Calculated properties

According to rev-vdW-DF2, surface-bound Co(CH3N(CH2)CH2CH2N(CH3)CH3)Cl2 on CoSi2(111) with silicon termination has a d(C–N) in the adsorbate of 1.48 angstrom, a C–C bond length in the adsorbate of 1.51 angstrom and a r_max(Co–Cl), adsorbate-internal bonds of 2.46 angstrom.